Simulation summary

cubic CoSi₂ in No. 225, Ta substitutional on Co (TaCo), element-rich limits at μ_i = μ_i(pure element) or where a vacancy formation energy reaches zero, other compounds neglected | optB86b-vdW on r2SCAN geometries (remark: not checked against measurements) | solution energy of Ta under Co-rich conditions, relative to bulk Ta 3.01 eV | solution energy of Ta under Si-rich conditions, relative to bulk Ta 1.66 eV